Calculated properties

## Fe2RuAl2Si3 (space group P-1)
r²SCAN results
site magnetic moment (max.): 0.60 Bohr magnetons
magnetic polarization J: 0.00 T
energy of the lowest non-ferromagnetic order relative to the ferromagnetic state: -3 meV per magnetic atom

## BaMn4FeGeAs2 (space group P4/mmm)
r²SCAN results
remark: the magnetic order is undecided
site magnetic moment (max.): 3.66 Bohr magnetons
magnetic polarization J: 0.19 T
Fermi-level spin polarization magnitude: 11 %
energy of the lowest non-ferromagnetic order relative to the ferromagnetic state: -52 meV per magnetic atom